DFT results

Mo deposition via MoCl5(g) + 5/2 Al(CH3)3(g) → Mo(s) + 5/2 Al(CH3)2Cl(g) + 5/2 CH3Cl(g) by rev-vdW-DF2 (remark: this method missed its lab check, putting depositions too far uphill) → electronic energy of reaction -1.88 eV, Gibbs free energy change at 200 °C for gaseous reactants and products each at 1 bar -2.63 eV, Gibbs free energy change at 300 °C for gaseous reactants and products each at 1 bar -2.80 eV, Gibbs free energy change at 400 °C for gaseous reactants and products each at 1 bar -2.96 eV
reaction IrCl(CO)3(g) + 1/2 Zn(C2H5)2(g) → Ir(s) + 1/2 ZnCl2(g) + 1/2 C2H4(g) + 1/2 C2H6(g) + 3 CO(g) by r2SCAN+rVV10//rev-vdW-DF2 (remark: this method missed its lab check, putting depositions too far uphill) → electronic energy of reaction 1.26 eV, Gibbs free energy change at 200 °C for gaseous reactants and products each at 1 bar -0.82 eV, Gibbs free energy change at 300 °C for gaseous reactants and products each at 1 bar -1.21 eV, Gibbs free energy change at 400 °C for gaseous reactants and products each at 1 bar -1.60 eV
reaction 3 RhCl(PF3)2(g) + 11/2 SiH4(g) → Rh3Si4(s) + 6 PF3(g) + 3/2 SiCl2(g) + 11 H2(g) by RPBE//rev-vdW-DF2 (remark: this method missed its lab check, putting depositions too far uphill) → electronic energy of reaction -4.69 eV, Gibbs free energy change at 200 °C for gaseous reactants and products each at 1 bar -11.18 eV, Gibbs free energy change at 300 °C for gaseous reactants and products each at 1 bar -12.37 eV, Gibbs free energy change at 400 °C for gaseous reactants and products each at 1 bar -13.58 eV
reaction Ru(Me-amd)2(CO)2(g) + 10 N2O(g) → Ru(s) + 6 CO2(g) + 4 HCN(g) + 7 H2(g) + 10 N2(g), Me-amd: N,N'-dimethylacetamidinate by optB88-vdW//rev-vdW-DF2 (remark: this method missed its lab check, putting depositions too far uphill) → electronic energy of reaction -16.53 eV, Gibbs free energy change at 200 °C for gaseous reactants and products each at 1 bar -29.11 eV, Gibbs free energy change at 300 °C for gaseous reactants and products each at 1 bar -31.28 eV, Gibbs free energy change at 400 °C for gaseous reactants and products each at 1 bar -33.48 eV
reaction Mo((CH3)3CN)2(N(CH3)2)2(g) + Si2H6(g) → MoSi2(s) + (CH3)3CNH2(g) + CH3C(CH2)CH3(g) + 2 CH3NCH2(g) + 2 H2(g) + NH3(g) by r2SCAN+rVV10//rev-vdW-DF2 (remark: this method missed its lab check, putting depositions too far uphill) → electronic energy of reaction -0.35 eV, Gibbs free energy change at 200 °C for gaseous reactants and products each at 1 bar -3.72 eV, Gibbs free energy change at 300 °C for gaseous reactants and products each at 1 bar -4.39 eV, Gibbs free energy change at 400 °C for gaseous reactants and products each at 1 bar -5.05 eV
reaction Ni(CH2CHCH2)Cp(g) + 2 SiH4(g) → NiSi2(s) + 4 C2H2(g) + 5 H2(g) by rev-vdW-DF2 (remark: this method missed its lab check, putting depositions too far uphill) → electronic energy of reaction 6.77 eV, Gibbs free energy change at 200 °C for gaseous reactants and products each at 1 bar 2.24 eV, Gibbs free energy change at 300 °C for gaseous reactants and products each at 1 bar 1.42 eV, Gibbs free energy change at 400 °C for gaseous reactants and products each at 1 bar 0.59 eV
reaction RhCl(PF3)2(g) → Rh(s) + 2 PF3(g) + 1/2 Cl2(g) by RPBE//rev-vdW-DF2 (remark: this method missed its lab check, putting depositions too far uphill) → electronic energy of reaction 0.99 eV, Gibbs free energy change at 200 °C for gaseous reactants and products each at 1 bar -0.13 eV, Gibbs free energy change at 300 °C for gaseous reactants and products each at 1 bar -0.34 eV, Gibbs free energy change at 400 °C for gaseous reactants and products each at 1 bar -0.54 eV
reaction 3 Ir(C2H4)2Cp(g) + 5 SiH3CH3(g) → Ir3Si5(s) + 3 CpH(g) + 17/2 C2H4(g) + 17/2 H2(g) by r2SCAN+rVV10//rev-vdW-DF2 (remark: this method missed its lab check, putting depositions too far uphill) → electronic energy of reaction -0.74 eV, Gibbs free energy change at 200 °C for gaseous reactants and products each at 1 bar -8.89 eV, Gibbs free energy change at 300 °C for gaseous reactants and products each at 1 bar -10.40 eV, Gibbs free energy change at 400 °C for gaseous reactants and products each at 1 bar -11.91 eV
reaction Cu(hfac)2(g) + 3 Al(CH3)3(g) → CuAl(s) + 2 Al(hfac)(CH3)2(g) + 5 CH3(g), hfac: hexafluoroacetylacetonate by RPBE//rev-vdW-DF2 (remark: this method missed its lab check, putting depositions too far uphill) → electronic energy of reaction 3.56 eV, Gibbs free energy change at 200 °C for gaseous reactants and products each at 1 bar 1.40 eV, Gibbs free energy change at 300 °C for gaseous reactants and products each at 1 bar 1.03 eV, Gibbs free energy change at 400 °C for gaseous reactants and products each at 1 bar 0.65 eV
the reaction 2 RhCp(CO)2(g) + 11 AlH(CH3)2(g) → Rh2Al9(s) + 2 AlCp(g) + 5/2 C2H2(g) + 4 CO(g) + 2 H2(g) + 17 CH4(g) by r2SCAN+rVV10//rev-vdW-DF2 (remark: this method missed its lab check, putting depositions too far uphill) → electronic energy of reaction -9.94 eV, Gibbs free energy change at 200 °C for gaseous reactants and products each at 1 bar -15.21 eV, Gibbs free energy change at 300 °C for gaseous reactants and products each at 1 bar -16.40 eV, Gibbs free energy change at 400 °C for gaseous reactants and products each at 1 bar -17.54 eV
reaction 2 Ru(tmm)(CO)3(g) + 7 SiH2Cl2(g) → Ru2Si3(s) + 4 SiCl2(g) + 4 C2H2(g) + 6 CO(g) + 6 H2(g) + 6 HCl(g), tmm: trimethylenemethane by RPBE//rev-vdW-DF2 (remark: this method missed its lab check, putting depositions too far uphill) → electronic energy of reaction 19.50 eV, Gibbs free energy change at 200 °C for gaseous reactants and products each at 1 bar 6.68 eV, Gibbs free energy change at 300 °C for gaseous reactants and products each at 1 bar 4.32 eV, Gibbs free energy change at 400 °C for gaseous reactants and products each at 1 bar 1.95 eV
reaction RhF6(g) + Al(CH3)3(g) + 3 H2(g) → RhAl(s) + 3 CH3(g) + 6 HF(g) by rev-vdW-DF2 (remark: this method missed its lab check, putting depositions too far uphill) → electronic energy of reaction -4.06 eV, Gibbs free energy change at 200 °C for gaseous reactants and products each at 1 bar -6.71 eV, Gibbs free energy change at 300 °C for gaseous reactants and products each at 1 bar -7.29 eV, Gibbs free energy change at 400 °C for gaseous reactants and products each at 1 bar -7.86 eV
reaction Ru(acac)2(CO)2(g) → Ru(s) + 11/2 C(s) + 3 CO2(g) + 7/2 CH4(g), acac: acetylacetonate by optB88-vdW//rev-vdW-DF2 (remark: this method missed its lab check, putting depositions too far uphill) → electronic energy of reaction -2.87 eV, Gibbs free energy change at 200 °C for gaseous reactants and products each at 1 bar -6.49 eV, Gibbs free energy change at 300 °C for gaseous reactants and products each at 1 bar -7.18 eV, Gibbs free energy change at 400 °C for gaseous reactants and products each at 1 bar -7.85 eV
reaction 2 Ni(iPr-dad)2(g) + 1/2 Si2Cl6(g) → Ni2Si(s) + 4 CH3CHCH2(g) + 4 CH3CN(g) + 4 C2H2(g) + 4 HCN(g) + 13/2 H2(g) + 3 HCl(g), iPr-dad: 1,4-diisopropyl-1,4-diazabutadiene by RPBE//rev-vdW-DF2 (remark: this method missed its lab check, putting depositions too far uphill) → electronic energy of reaction 18.50 eV, Gibbs free energy change at 200 °C for gaseous reactants and products each at 1 bar -2.02 eV, Gibbs free energy change at 300 °C for gaseous reactants and products each at 1 bar -5.66 eV, Gibbs free energy change at 400 °C for gaseous reactants and products each at 1 bar -9.30 eV
reaction Si2Cl6(g) → 1/2 Si(s) + 3/2 SiCl4(g) by rev-vdW-DF2 (remark: not checked against measurements) → electronic energy of reaction -0.11 eV, Gibbs free energy change at 200 °C for gaseous reactants and products each at 1 bar -0.37 eV, Gibbs free energy change at 300 °C for gaseous reactants and products each at 1 bar -0.41 eV, Gibbs free energy change at 400 °C for gaseous reactants and products each at 1 bar -0.46 eV
reaction Co(Me-amd)2(g) + 2/3 Si3H8(g) → CoSi2(s) + 2 CH3NC(CH3)NCH2(g) + 11/3 H2(g), Me-amd: N,N'-dimethylacetamidinate by rev-vdW-DF2 (remark: this method missed its lab check, putting depositions too far uphill) → electronic energy of reaction -0.26 eV, Gibbs free energy change at 200 °C for gaseous reactants and products each at 1 bar -2.77 eV, Gibbs free energy change at 300 °C for gaseous reactants and products each at 1 bar -3.20 eV, Gibbs free energy change at 400 °C for gaseous reactants and products each at 1 bar -3.64 eV
reaction Ti(N(CH3)2)4(g) + 2/3 Si3H8(g) → TiSi2(s) + 4 CH3NCH2(g) + 14/3 H2(g) by r2SCAN+rVV10//rev-vdW-DF2 (remark: this method missed its lab check, putting depositions too far uphill) → electronic energy of reaction 5.12 eV, Gibbs free energy change at 200 °C for gaseous reactants and products each at 1 bar 0.10 eV, Gibbs free energy change at 300 °C for gaseous reactants and products each at 1 bar -0.78 eV, Gibbs free energy change at 400 °C for gaseous reactants and products each at 1 bar -1.67 eV
the reaction 19/6 NiAl(s) + NiCl2(g) → 5/6 Ni5Al3(s) + 1/3 [AlCl3]2(g) by rev-vdW-DF2 (remark: this method missed its lab check, putting depositions too far uphill) → electronic energy of reaction -3.48 eV, Gibbs free energy change at 200 °C for gaseous reactants and products each at 1 bar -2.82 eV, Gibbs free energy change at 300 °C for gaseous reactants and products each at 1 bar -2.69 eV, Gibbs free energy change at 400 °C for gaseous reactants and products each at 1 bar -2.56 eV
reaction 4 IrAl(s) + IrH(PF3)4(g) → 4 AlF3(s) + 2 Ir2P(s) + IrP2(s) + 1/2 H2(g) by RPBE//rev-vdW-DF2 (remark: this method missed its lab check, putting depositions too far uphill) → electronic energy of reaction -12.23 eV, Gibbs free energy change at 200 °C for gaseous reactants and products each at 1 bar -10.84 eV, Gibbs free energy change at 300 °C for gaseous reactants and products each at 1 bar -10.55 eV, Gibbs free energy change at 400 °C for gaseous reactants and products each at 1 bar -10.26 eV
the reaction 3 Al(CH3CH(CH2)CH3)3(g) + 4 Ti(CH3)Cl3(g) → Al3Ti(s) + 3 TiCl4(g) + 5/2 CH3CH(CH3)CH3(g) + 13/2 CH3C(CH2)CH3(g) + 4 CH4(g) by r2SCAN+rVV10//rev-vdW-DF2 (remark: this method missed its lab check, putting depositions too far uphill) → electronic energy of reaction -1.14 eV, Gibbs free energy change at 200 °C for gaseous reactants and products each at 1 bar -7.15 eV, Gibbs free energy change at 300 °C for gaseous reactants and products each at 1 bar -8.33 eV, Gibbs free energy change at 400 °C for gaseous reactants and products each at 1 bar -9.49 eV
the reaction 6 Al(CH3CH(CH2)CH3)3(g) + Ru(tmm)(CO)3(g) → RuAl6(s) + 7 CH3CH(CH3)CH3(g) + 12 CH3C(CH2)CH3(g) + 3 CO(g) + H2(g), tmm: trimethylenemethane by optB88-vdW//rev-vdW-DF2 (remark: this method missed its lab check, putting depositions too far uphill) → electronic energy of reaction 2.68 eV, Gibbs free energy change at 200 °C for gaseous reactants and products each at 1 bar -9.75 eV, Gibbs free energy change at 300 °C for gaseous reactants and products each at 1 bar -12.14 eV, Gibbs free energy change at 400 °C for gaseous reactants and products each at 1 bar -14.50 eV
the reaction 2 IrSi(s) + IrCp(CO)2(g) → Ir3Si(s) + SiO2(s) + 23/4 C(s) + 5/4 CH4(g) by RPBE//rev-vdW-DF2 (remark: this method missed its lab check, putting depositions too far uphill) → electronic energy of reaction -5.24 eV, Gibbs free energy change at 200 °C for gaseous reactants and products each at 1 bar -4.69 eV, Gibbs free energy change at 300 °C for gaseous reactants and products each at 1 bar -4.59 eV, Gibbs free energy change at 400 °C for gaseous reactants and products each at 1 bar -4.47 eV
the reaction 7/6 [Al(N(CH3)2)3]2(g) + TiBr4(g) → TiAl(s) + 4/3 AlBr3(g) + 7/2 HN(CH3)2(g) + 7/2 CH3NCH2(g) by RPBE//rev-vdW-DF2 (remark: this method missed its lab check, putting depositions too far uphill) → electronic energy of reaction 5.29 eV, Gibbs free energy change at 200 °C for gaseous reactants and products each at 1 bar -0.17 eV, Gibbs free energy change at 300 °C for gaseous reactants and products each at 1 bar -1.21 eV, Gibbs free energy change at 400 °C for gaseous reactants and products each at 1 bar -2.25 eV
the reaction 7 NiSi2(s) + Ni(CO)4(g) → 8 NiSi(s) + 2 SiO2(s) + 4 SiC(s) by rev-vdW-DF2 (remark: this method missed its lab check, putting depositions too far uphill) → electronic energy of reaction -14.94 eV, Gibbs free energy change at 200 °C for gaseous reactants and products each at 1 bar -12.99 eV, Gibbs free energy change at 300 °C for gaseous reactants and products each at 1 bar -12.59 eV, Gibbs free energy change at 400 °C for gaseous reactants and products each at 1 bar -12.20 eV